[r2SCAN+rVV10] orthorhombic Ti2AlRbO6 in Immm: V/N = 13.3 Å³/atom